Computed values

Compound; Symmetry; Case; Theory; Remark; Result
gas-phase reaction Mo(N(CH3)2)4 + SiH3NHSiH3 → Mo(N(SiH3)2)(N(CH3)2)3 + HN(CH3)2; -; "second reactant: a molecular model of an imide bridge; surface modeled: silicon nitride"; r²SCAN-D4//ωB97X-D3(BJ); not checked against measurements; enthalpic barrier at 298 K from infinitely separated reactants along the singlet reaction path 33.4 kJ mol⁻¹
W5Si3; I4/mcm; averaged over orientations, single crystal with fully diffuse surfaces; r²SCAN with spin–orbit coupling + a Boltzmann size-effect model; "not checked against measurements; its bulk resistivity comes from a calculation that missed its lab check"; "295 K resistivity of a square nanowire, 5 nm × 5 nm cross-section 95.4 micro-ohm cm; 295 K resistivity of a square nanowire, 10 nm × 10 nm cross-section 78.2 micro-ohm cm; 295 K resistivity of a square nanowire, 20 nm × 20 nm cross-section 70.0 micro-ohm cm; 295 K resistivity of a square nanowire, 50 nm × 50 nm cross-section 65.5 micro-ohm cm"
monoclinic HfO2; P21/c, #14; As_Hf defect, charge -2, spin 1/2, about C1 symmetry, nucleus: As with 2 O at 1.85 to 1.86 Å, part of the defect and with the most spin; DD-PBE0 on HSE06 geometries; this charge is never the stable one; "eQV_zz/h at the ⁷⁵As nucleus -271 MHz; integrated spin magnetization in the atom's Voronoi volume 0.612 electrons"
zinc-blende AlAs; F-43m, #216; H_i defect, charge state +1; PBEsol; -; "shortest H–As interatomic distance 1.56 Å; shortest H–Al interatomic distance 1.84 Å; interatomic distance r_H–Al (2nd nearest Al) 3.12 Å; H–As distance (2nd to 3rd nearest As atoms) 3.20 Å; 3rd to 4th shortest H–Al interatomic distance 3.20 Å"
InGaZnO4 (amorphous); -; "Ga atom (bonded to 4 O; 3.77 Å from the defect) at an O vacancy holding one H (charge -1; as H on metal; the missing O was bonded to 3 In and 1 Zn; nearest metals Zn at 1.6 Å, In at 1.9 Å, In at 2.4 Å, In at 2.4 Å and Ga at 3.5 Å)"; r2SCAN; "not checked against measurements; a learned potential made the glass; metals trap two of the electrons, and in HSE06 such forms are almost never as stable as charge +1; without the cell's charged background, about 0.2 eV higher per unit of positive charge; with the core hole its sign may differ"; "initial-state chemical shift of the Ga 1s binding energy from its mean in the defect-free film 0.17 eV; initial-state ΔBE(Ga 1s) vs. the same atom without the defect -0.21 eV"
diamond cubic Si; Fd-3m, #227; Bi_Si-N_i, q = 0, point group Cs; RPBE at r²SCAN's lattice; -; average N–Si bond length (3 bonds of the defect N, 64-site supercell, single k-point) 1.745 Å
gas-phase conversion of WF6 to W(SiCl3)F5 via silylation by SiHCl3 with release of HF; -; -; CCSD(T)//ωB97X-D3(BJ); "not checked against measurements; its basis overbinds saddles with such heavy atoms, so the barrier is probably too low"; enthalpic barrier at 298 K from infinitely separated reactants along the singlet reaction path 233.8 kJ mol⁻¹
cubic BN; F-43m, #216; under [110] uniaxial tensile stress; r2SCAN; "not checked against measurements; approximate; only a few wavevectors were tested"; "true stress at the onset of the first instability (elastic) 79.3 GPa; nominal tensile strain at the onset of instability 14.7 %"
amorphous multicomponent oxide with In, Ga and Zn cations in a mole ratio of 5:1:3; -; In atom (bonded to 5 O at 2.11 to 2.22 Å), pristine, quenched model 1; r2SCAN; "such values missed their lab check, which had only other elements; a learned potential made the glass"; "¹¹⁵In nuclear quadrupole coupling constant (C_Q) 180 MHz; quadrupole asymmetry parameter η 0.18"
gas-phase dissociative electron attachment e⁻ + Et2S2 → CH3CH2S⁻ + CH3CH2S; -; parent molecule: diethyl disulfide; PBE0-D3(BJ)//ωB97X-D3(BJ); not checked against measurements; thermochemical reaction threshold ΔE(0 K) 0.98 eV
hydroxylated monoclinic ZrO2 (-111) surface with a bridging OH density of 4.5 nm⁻²; -; reaction O-H* + MoOF4 → O-MoOF3* + HF, 1.33 nm² slab cell, gas phase at 10 Pa; transition-state theory on rev-vdW-DF2//r²SCAN+rVV10; "this method missed its lab check on sticking probabilities; a lower path may exist; includes a rearrangement of the surface; other bonds change too"; "base-10 logarithm of the per-site net rate in s⁻¹ at 150 °C, assuming no competing reactions 4.2; base-10 logarithm of the per-site net rate in s⁻¹ at 250 °C, assuming no competing reactions 4.2; base-10 logarithm of the per-site net rate in s⁻¹ at 350 °C, assuming no competing reactions 4.2; base-10 logarithm of the per-site net rate in s⁻¹ at 450 °C, assuming no competing reactions 4.2"
zinc-blende GaAs; F-43m, #216; Mo_i defect; r2SCAN; -; "r_min(Mo–Ga), charge state q = +2 2.56 Å; r_min(Mo–Ga), charge state q = +1 2.52 Å; r_min(Mo–Ga), charge state q = 0 2.52 Å"
amorphous MoO3 surface bearing 4.1 OH groups per square nanometer, a model of the native oxide on Mo metal; -; "reaction [C4H9O3P]H* + MoO2Cl2 → [C4H9O3P]MoO2Cl* + HCl at a full inhibitor layer of butylphosphonic acid (bound by BuPO3H2 + OH* → PC4H10O3* + H2O; 3.4 per nm²), in-plane cell area 1.46 nm²"; ωB97M-V//r²SCAN+rVV10; "not checked against measurements; a chelated product may be lower; one patch of a glass that a learned potential made"; "reaction energy before product desorption, relative to the separated reactants -0.39 eV; reaction energy from the separated reactants to the separated products -0.16 eV"
gas-phase reaction InMe2(Me-amd) → InMe2 + Me-amd; -; Me-amd: N,N'-dimethylacetamidinato; r²SCAN-D4//PBE0-D3(BJ); not checked against measurements; bond dissociation enthalpy, ΔH_298 328.7 kJ mol⁻¹
tetragonal PdLi2H2; I4/mmm, #139; at the r2SCAN equilibrium geometry; HSE06 + Boltzmann transport with a constant mean free path; not checked against measurements; "Δρ⊥/ρ0 (orbital, averaged over three axes, Bλ = 100 T·nm) 0.87 %; Δρ⊥/ρ0 (orbital, averaged over three axes, Bλ = 1000 T·nm) 44 %; longitudinal orbital magnetoresistance Δρ/ρ at Bℓ = 100 T nm, averaged over three axes 1.1 %; longitudinal orbital magnetoresistance Δρ/ρ at Bℓ = 1000 T nm, averaged over three axes 54 %"
wurtzite GaN; P63mc, #186; Al_Ga-V_Ga, charge -2, spin 1/2, about C1 symmetry, nucleus: N with 4 Ga at 1.95 to 1.97 Å, 2.97 Å from the atom with the most spin; PBEsol on HSE06 geometries; -; "¹⁴N isotropic hyperfine coupling constant 3.68 MHz; nitrogen-14 anisotropic hyperfine parameter (A∥ − a)/2 1.91 MHz; CQ(¹⁴N) -0.12 MHz; integrated spin magnetization in the atom's Voronoi volume 0.036 electrons"